DFT results

Compound; Symmetry; Case; Theory; Remark; Result; expt.
orthorhombic RbHIBr; Ima2, No. 46; -; r²SCAN+rVV10; -; average volume per atom 33.0 A^3/atom; -
tetragonal Cd₇Se₆Cl₂; P4̄m2, No. 115; -; r²SCAN+rVV10; -; me* 0.14 m_e; -
tetragonal thallium fluoride; P4̄2₁m, No. 113; -; r²SCAN+rVV10; -; magnetic moment 0.00 Bohr magnetons per atom; -
orthorhombic lead sulfide; Cmcm, No. 63; -; DFT-PBEsol; -; magnetic moment 0.00 Bohr magnetons per atom; -
monoclinic ordered SrI₁.₅Br₀.₅; P2₁, No. 4; -; DFT-r2SCAN; -; optical dielectric constant 3.59; -
tetragonal niobium pentoxide; I4̄m2, No. 119; no spin; DFT-r2SCAN; -; "density 4.43 g/cm³; crystal binding energy relative to isolated atoms 6.74 eV/atom"; Nb2O5 (phase not stated): density = 4.55 g/cm³, cohesive energy = 6.85 eV per atom (atomization enthalpy at 298 K, from measured heats, thermochemical cycle)
antiperovskite La₃SnC; -; -; DFT-r2SCAN; -; "ω_log (r2SCAN) 11.9 meV; r2SCAN London penetration depth λL in the clean limit 88 nm; intrinsic coherence length ξ0 76 nm; relative width of the superconducting gap distribution on the Fermi surface (r2SCAN functional) 95 %; twice the first moment of the Eliashberg function α²F(ω) in r2SCAN 283 meV²"; -
cubic K₂Nb₂Si₃O₁₂; P2₁3, No. 198; compare: mixture; PBEsol against the same mixture; -; PBEsol energy relative to the mixture of competing phases 12 meV atom⁻¹; -
CoSc7Cl12; R-3; -; r²SCAN+rVV10; -; "density 2.92 g/cm³; signed distance to the hull of all other phases (positive above) -44 meV atom⁻¹; crystal binding energy relative to isolated atoms 4.65 eV/atom"; -
vacancy-ordered double perovskite rubidium hexabromostannate; -; gap: G0W0; the Bethe-Salpeter equation (on r²SCAN's bands, from G0W0's gap); -; calculated energy of the lowest optically active exciton (with Eg from G0W0) 3.42 eV; -
calcium-intercalated graphite (CaC₆); -; -; DFT-r2SCAN; -; average volume per atom 10.3 A^3/atom; -
KHgSbSe3; P213; -; r²SCAN+rVV10; -; magnetic moment 0.00 Bohr magnetons per atom; -
InRhO3; R3c; temperature: 300; Boltzmann equation in PET-OMAD, on a structure that the potential relaxed and DFT didn't; -; "mean lattice thermal conductivity κL at room temperature (BTE, machine learning potential) 18.13 W m-1 K-1; phonon thermal conductivity in the direction of highest conductivity at room temperature from Boltzmann transport calculations with an ML potential 19.13 W m-1 K-1; lattice thermal conductivity along the least conductive direction at room temperature (BTE, machine-learned potential) 16.12 W m-1 K-1; max/min LTC anisotropy at room temperature (MLIP-BTE) 1.19; direction-averaged LTC in the isotopically pure limit at room temperature (MLP-based phonon BTE) 18.15 W m-1 K-1; average phonon linewidth as a percentage of frequency at room temperature from a BTE calculation with a machine learning potential (MLP) 1.0 %"; -
tetragonal SrYbNi₂N₂; P4̄m2, No. 115; -; DFT-r2SCAN; -; "site magnetic moment (max.) 0.54 Bohr magnetons; absolute spin polarisation at the Fermi level 55 %"; -
KNa7Be4I16; Pm; -; r²SCAN+rVV10; -; "density 3.99 g/cm³; signed distance to the hull of all other phases (positive above) 38 meV atom⁻¹; crystal binding energy relative to isolated atoms 2.80 eV/atom"; -
rhombohedral KCd₄SbP₂; R3̄m, No. 166; -; r²SCAN+rVV10, averaged at 300 K; -; mean hole effective mass mh* 0.45 m_e; -
SbPSe3; Cc; -; r²SCAN+rVV10; -; magnetic moment 0.00 Bohr magnetons per atom; -
hexagonal KNbS₂; P6₃/mmc, No. 194; -; DFT-HSE06; -; calculated energy gap 1.39 eV; -
LiBiSeBr2; Cmcm; -; r²SCAN+D4; -; "density 5.88 g/cm³; signed distance to the hull of all other phases (positive above) 51 meV atom⁻¹"; -
rhombohedral K₄Nb₃SbO₁₂; R3m, No. 160; -; DFT-r2SCAN; without LO-TO splitting; highest Γ-point phonon frequency 880 cm⁻¹; -
tetragonal lutetium arsenate; I4₁/amd, No. 141; -; DFT-r2SCAN; -; "density 6.91 g/cm³; signed distance to the hull of all other phases (positive above) -207 meV atom⁻¹; crystal binding energy relative to isolated atoms 5.67 eV/atom"; -
Te3O5F2; P21; -; DFT-HSE06; -; calculated energy gap 4.40 eV; -
tetragonal silver gallium sulfide; -; -; DFT-HSE06; -; calculated Eg^dir 2.25 eV; band gap = 2.64 eV (chalcopyrite, 298 K, direct)
LiAuTe; Cmcm; -; DFT-HSE06; -; average volume per atom 27.8 A^3/atom; -